Calculated properties

When CsCdInCl6 (P312) is calculated with DFT-PBEsol, the density is 3.198 g/cm^3, the average nearest-neighbor distance is 2.640 Å, the a-axis length is 6.689 Å, the c-axis lattice parameter is 7.676 Å and the mean distance d_avg of the 6 nearest atoms from the Cs site is 3.432 Å.

We ran DFT-r2SCAN on Nb₈Re (I4/mmm, tetragonal) and found that its density is 9.771 g/cm^3, its average nearest-neighbor distance is 2.804 Å, its a-axis length is 9.858 Å, its c-axis lattice parameter is 3.251 Å and its mean distance d_avg of the 8 nearest atoms from the Re site is 2.782 Å.

When As₄Te₃ (R3̄m, rhombohedral) is calculated with DFT-r2SCAN, the density is 6.072 g/cm^3, the average nearest-neighbor distance is 2.778 Å, the a-axis length is 3.992 Å, the c-axis lattice parameter is 40.58 Å and the average As-site bond length (first coordination sphere) is 2.800 Å.

When Bi₈TeSe₃O₂ (Pm, monoclinic) is calculated with r2SCAN+D3(BJ), the density is 8.334 g/cm^3, the average nearest-neighbor distance is 2.663 Å, the a-axis length is 7.645 Å, the b lattice parameter is 4.077 Å, the c-axis lattice parameter is 13.54 Å and the β (conventional cell) is 102.4 degrees.

We ran DFT-PBEsol on TlBiF6 (R-3) and found that its density is 6.597 g/cm^3, its average nearest-neighbor distance is 2.137 Å, its a-axis length is 7.695 Å, its c-axis lattice parameter is 7.766 Å and its mean distance d_avg of the 6 nearest atoms from the Bi site is 2.026 Å.

When Ti₂ZrSiGe₅ (C2, monoclinic) is calculated with DFT-r2SCAN, the density is 6.530 g/cm^3, the average nearest-neighbor distance is 2.675 Å, the a-axis length is 4.999 Å, the b lattice parameter is 8.593 Å, the c-axis lattice parameter is 6.846 Å and the β (conventional cell) is 90.10 degrees.

We ran DFT-HSE06 on SrCa₂Te₃ (C2/m, monoclinic) (C2/m-ordered) and found that its density is 4.460 g/cm^3, its average nearest-neighbor distance is 3.211 Å, its a-axis length is 7.948 Å, its b lattice parameter is 13.77 Å, its c-axis lattice parameter is 7.948 Å and its β (conventional cell) is 109.5 degrees.

When VCr₇ (P4/mmm, tetragonal) is calculated with DFT-r2SCAN, the density is 7.481 g/cm^3, the average nearest-neighbor distance is 2.460 Å, the a-axis length is 4.022 Å, the c-axis lattice parameter is 5.693 Å and the mean distance d_avg of the 8 nearest atoms from the Cr site is 2.463 Å.

When C2H6Hg (P21/c) is calculated with HSE06+D3, the density is 3.797 g/cm^3, the average nearest-neighbor distance is 1.204 Å, the a-axis length is 7.431 Å, the b lattice parameter is 7.902 Å, the c-axis lattice parameter is 7.822 Å and the β (conventional cell) is 118.5 degrees.

When unstrained Nb (cubic, Im-3m) is measured, the density is 8.57 g/cm³ (298 K). When Nb (-2% uniaxial strain parallel to [001]) is calculated with DFT-r2SCAN, the density is 8.596 g/cm^3, the average nearest-neighbor distance is 2.857 Å, the minimum first-shell distance around Nb is 2.857 Å, the largest Nb–ligand distance in the first coordination shell is 2.857 Å and the mean ε_trans is 0.746 %.

When Ti₂WCN₂ (I4mm, tetragonal) (external pressure of 8 GPa) is calculated with DFT-r2SCAN, the density is 9.154 g/cm^3, the average nearest-neighbor distance is 2.067 Å and the mean distance d_avg of the 6 nearest atoms from the W site is 2.139 Å.

When Nb₅WCo₄ (P4/mmm, tetragonal) is calculated with DFT-PBEsol, the density is 10.24 g/cm^3, the average nearest-neighbor distance is 2.646 Å, the a-axis length is 3.179 Å, the c-axis lattice parameter is 14.19 Å and the mean distance d_avg of the 8 nearest atoms from the Co site is 2.640 Å.

We ran DFT-PBEsol on Pb3CdBi (P21/m) and found that its density is 10.84 g/cm^3, its average nearest-neighbor distance is 3.220 Å, its a-axis length is 4.903 Å, its b lattice parameter is 4.663 Å, its c-axis lattice parameter is 12.79 Å and its β (conventional cell) is 98.59 degrees.

We ran DFT-r2SCAN on V₃CoN₂ (P6₃/mmc, hexagonal) (remark: doubtful) and found that its density is 6.525 g/cm^3, its average nearest-neighbor distance is 2.101 Å, its a-axis length is 2.851 Å, its c-axis lattice parameter is 17.34 Å and its mean distance d_avg of the 12 nearest atoms from the Co site is 2.710 Å.

When Rh₂NiSe₆ (C2/m, monoclinic) is calculated with DFT-PBEsol, the density is 7.442 g/cm^3, the average nearest-neighbor distance is 2.427 Å, the a-axis length is 18.35 Å, the b lattice parameter is 3.684 Å, the c-axis lattice parameter is 4.875 Å and the β (conventional cell) is 90.41 degrees.

We ran DFT-r2SCAN on Ru3Ni2GeSi4 (Amm2) and found that its density is 8.264 g/cm^3, its average nearest-neighbor distance is 2.443 Å, its a-axis length is 2.928 Å, its b lattice parameter is 4.117 Å and its mean distance d_avg of the 14 nearest atoms from the Ru site is 2.700 Å.

When Zr₂NiSi (Pmmn, orthorhombic) is calculated with DFT-r2SCAN, the density is 6.419 g/cm^3 and the average nearest-neighbor distance is 2.561 Å.

We ran HSE06+D3 on CSe₂ (P4₂/mnm, tetragonal) and found that its density is 2.638 g/cm^3, its average nearest-neighbor distance is 1.686 Å, its a-axis length is 5.794 Å, its c-axis lattice parameter is 6.375 Å and its average Se-site bond length (first coordination sphere) is 1.686 Å.

We ran DFT-r2SCAN on Fe₄Ni₂CdGa (P4̄m2, tetragonal) and found that its density is 8.613 g/cm^3, its average nearest-neighbor distance is 2.507 Å, its a-axis length is 4.116 Å, its c-axis lattice parameter is 5.950 Å and its mean distance d_avg of the 8 nearest atoms from the Cd site is 2.596 Å.

When HgIn2O4 (Fd-3m) is calculated with DFT-HSE06, the density is 8.218 g/cm^3, the average nearest-neighbor distance is 2.196 Å, the a-axis length is 9.279 Å and the mean distance d_avg of the 4 nearest atoms from the Hg site is 2.256 Å.

When In2Al4As3P3 (P3m1) is calculated with DFT-r2SCAN, the density is 3.883 g/cm^3, the average nearest-neighbor distance is 2.423 Å, the a-axis length is 4.039 Å, the c-axis lattice parameter is 19.83 Å and the mean distance d_avg of the 4 nearest atoms from the P site is 2.440 Å.

When VFeCoGa (P4₂22, tetragonal) is calculated with DFT-r2SCAN (remark: doubtful: the cells may be in different spin or electronic states, so their differences needn't come from the stated change), the density is 8.185 g/cm^3, the average nearest-neighbor distance is 2.480 Å, the a-axis length is 5.751 Å and the c-axis lattice parameter is 5.777 Å.

We ran DFT-r2SCAN on Ca2PdGa3 (Fmmm) and found that its density is 5.161 g/cm^3, its average nearest-neighbor distance is 2.742 Å, its a-axis length is 7.318 Å, its b lattice parameter is 8.964 Å, its c-axis lattice parameter is 15.53 Å and its mean distance d_avg of the 12 nearest atoms from the Ca site is 3.169 Å.

When ScHf₂In₃ (Cmmm, orthorhombic) is calculated with DFT-r2SCAN, the density is 9.580 g/cm^3, the average nearest-neighbor distance is 3.098 Å, the a-axis length is 4.429 Å, the b lattice parameter is 13.27 Å, the c-axis lattice parameter is 4.404 Å and the mean distance d_avg of the 12 nearest atoms from the Hf site is 3.120 Å.

We ran DFT-HSE06 on Na₂ScAsSe₂S₂ (P2/m, monoclinic) and found that its density is 3.733 g/cm^3, its average nearest-neighbor distance is 2.694 Å, its a-axis length is 6.658 Å, its b lattice parameter is 3.829 Å, its c-axis lattice parameter is 7.112 Å and its β (conventional cell) is 107.9 degrees.

We ran DFT-r2SCAN on Sc₂V₃Cu (R3̄m, rhombohedral) and found that its density is 5.267 g/cm^3, its average nearest-neighbor distance is 2.656 Å, its a-axis length is 4.955 Å, its c-axis lattice parameter is 13.62 Å and its mean distance d_avg of the 16 nearest atoms from the Sc site is 3.060 Å.

When GdO₂ (Fm3̄m, cubic) is calculated with DFT-PBEsol, the density is 8.065 g/cm^3, the average nearest-neighbor distance is 2.330 Å, the a-axis length is 5.382 Å and the shortest distance between gadolinium and a neighbouring atom is 2.330 Å.

We ran DFT-PBEsol on In₄AlP₄Sb (Imm2, orthorhombic) and found that its density is 4.694 g/cm^3, its average nearest-neighbor distance is 2.533 Å, its a-axis length is 4.190 Å, its b lattice parameter is 4.190 Å, its c-axis lattice parameter is 29.50 Å and its mean distance d_avg of the 4 nearest atoms from the P site is 2.521 Å.

We ran DFT-PBEsol on CrTiF₆ (R3̄, rhombohedral) and found that its density is 3.497 g/cm^3, its average nearest-neighbor distance is 1.926 Å, its a-axis length is 5.100 Å, its c-axis lattice parameter is 13.52 Å and its mean distance d_avg of the 6 nearest atoms from the Ti site is 1.921 Å.

We ran DFT-PBEsol on HfVRuNi (P4mm, tetragonal) and found that its density is 11.35 g/cm^3, its average nearest-neighbor distance is 2.573 Å, its a-axis length is 2.996 Å, its c-axis lattice parameter is 6.348 Å and its mean distance d_avg of the 8 nearest atoms from the V site is 2.512 Å.

When GeSn2S4Se2 (C2/m) is calculated with HSE06+D3, the density is 4.688 g/cm^3, the average nearest-neighbor distance is 2.511 Å, the a-axis length is 18.82 Å, the b lattice parameter is 3.627 Å, the c-axis lattice parameter is 6.190 Å and the β (conventional cell) is 91.51 degrees.

We ran DFT-PBEsol on Hf₂Fe₂In (P4/mbm, tetragonal) and found that its density is 11.70 g/cm^3, its average nearest-neighbor distance is 2.534 Å, its a-axis length is 7.071 Å, its c-axis lattice parameter is 3.313 Å and its mean distance d_avg of the 6 nearest atoms from the Hf site is 2.677 Å.